Calculated properties

An In atom (with a share of the trapped electrons; neighbours O at 2.05, 2.21, 2.23, 2.26 and 2.39 Å; nearest metal In at 2.83 Å; 3.67 Å from the defect) at interstitial H (charge -1; as a hydroxyl; nearest metals Ga at 2.5 Å, In at 2.7 Å, Zn at 3.0 Å, In at 3.4 Å and In at 3.5 Å) in amorphous InGaZnO4 generated with a cooling rate of 270 K/ps was studied in r2SCAN meta-GGA (remark: such values missed their lab check, which had only other elements; a learned potential made the glass; it may ionize in a larger cell; metals trap two of the electrons, and in HSE06 such forms are almost never as stable as charge +1), where its quadrupole coupling C_Q of ¹¹⁵In equals -247 MHz and its field-gradient asymmetry η equals 0.27.